Simulation summary

Task: estimate the PBEsol result for a Ge-on-Si substitution (site 1 of 3) in ordered Hf0.25Ti0.75Si2 (space group C222) (substituted fraction x = 1/16).
Answer: substitutional energy 0.28 eV

Q: What does PBEsol give for Ge substituting for Ga in Cr3Ga (space group Pm-3n) (1 in 8)?
A: The substitutional energy is -0.42 eV.

Q: What does PBEsol give for a F-on-O substitution (site 16 of 16) in Ba3SrMo4O16 (space group P1) (substituted fraction x = 1/32)?
A: The substitutional energy is 0.48 eV.

Task: estimate the SevenNet-l3i5 (machine-learned potential) result for a P-on-Ge substitution (site 3 of 4) in ordered Sn0.125Si0.375Ge0.5 (space group P3m1) (substituted fraction x = 1/16).
Answer: substitutional energy 0.12 eV

Task: estimate the PW91 result for P substituting for Se in Mg4SeTe3 (space group P-4m2) (1 in 4) (remark: doubtful: it includes the strain energy of another functional's geometry).
Answer: substitutional energy 2.61 eV

Task: estimate the PBEsol result for a Ga-on-Si substitution (site 5 of 5) in ordered TiSi0.875Ge0.125 (space group P2/m) (substituted fraction x = 1/14).
Answer: substitutional energy 0.23 eV

Task: estimate the PBEsol result for a Ga-on-Si substitution (site 1 of 3) in Pt2Ni6GeSi3 (space group Pm) (substituted fraction x = 1/6).
Answer: substitutional energy 0.18 eV

Q: What does LDA give for Al substituting for Ge in SnGeSiN4 (space group Imma) (1 in 4) (remark: doubtful: it includes the strain energy of another functional's geometry)?
A: The substitutional energy is -1.11 eV.